Calculated properties

## Mg2SnSiN4 (space group I-4), +1.5% biaxial strain in the (100) plane
GGA-PBEsol results
c lattice constant: 8.930 angstrom
crystal density: 4.219 g/cm^3
average nearest-neighbor distance: 1.892 angstrom
distance from tin to the closest atom in its first coordination shell: 2.069 angstrom
d<sub>max</sub> from Sn to its first coordination shell: 2.074 angstrom
strain perpendicular to the (100) plane: -1.603 %

## KNaBiNbO6 (space group Pmmm)
rSCAN results
remark: doubtful: it includes the strain energy of another functional's geometry
formation energy from the elements: -1.9 eV/atom

## FeCo<sub>3</sub> (space group Cmmm, No. 65), uniaxial [001] strain of +0.75%
BLYP results
mean atomic volume: 12 A^3/atom

## Pt<sub>2</sub>SSe<sub>3</sub> (space group P2<sub>1</sub>/m, No. 11), -1.5% strain along [001], no Poisson relaxation
GFN1-xTB (tight binding) results
remark: doubtful: it relaxed to a cell whose proportions differ from the given one's by over 8%
calculated E<sub>gap</sub>: 0.0 eV

## Nb<sub>2</sub>C (space group P-3m1, No. 164), under an applied pressure of 3 GPa
CHGNet 0.3.0 (machine-learned potential) results
mean atomic volume: 14 A^3/atom

## Ta<sub>2</sub>VMoP<sub>4</sub> (space group Pm, No. 6)
GGA-PBE results
average nearest-neighbor distance at the 6-coordinate V site: 2.499 angstrom

## TiSi<sub>3</sub>O<sub>8</sub> (space group P-4m2, No. 115), +2% strain along [001], no Poisson relaxation
rigid-ion Morse (force field) results
strain-induced change in total energy: 3.498 meV atom⁻¹
uniaxial stress (+ tensile, − compressive): 3.022 GPa

## Ta<sub>3</sub>Nb<sub>2</sub>C<sub>5</sub> (space group C2/m, No. 12), under biaxial strain of -2.4% in the (010) plane
GGA-PBEsol results
a: 10.17 angstrom
lattice constant b: 3.192 angstrom
c lattice constant: 7.512 angstrom
crystal density: 12.34 g/cm^3
average nearest-neighbor distance: 2.165 angstrom
distance from tantalum to the closest atom in its first coordination shell: 2.160 angstrom

## Rb<sub>3</sub>ScI<sub>6</sub> (space group Fm-3m, No. 225), at the lattice parameters of K<sub>3</sub>ScI<sub>6</sub>
GGA-PBE results
calculated E<sub>gap</sub>: 2.4 eV

## spinel CdAl<sub>2</sub>O<sub>4</sub>, uniaxial [001] strain of +0.8%
DFT-LDA results
strain-induced change in total energy: 0.228 meV atom⁻¹
uniaxial stress (+ tensile, − compressive): 0.896 GPa

## CdSnO<sub>2</sub> (space group P4mm, No. 99), under an applied pressure of 4.5 GPa
LDA (VWN) results
remark: doubtful: the gap is so narrow that the bands may be crossed or inverted
calculated smallest direct gap: 0.952 eV

## Ga5P2As3 (space group I-4m2), -0.5% uniaxial strain along [100]
GGA-PBE results
c lattice constant: 28.29 angstrom
crystal density: 4.696 g/cm^3
average nearest-neighbor distance: 2.436 angstrom
distance from gallium to the closest atom in its first coordination shell: 2.404 angstrom
d<sub>max</sub> from Ga to its first coordination shell: 2.472 angstrom
mean transverse normal strain: 0.106 %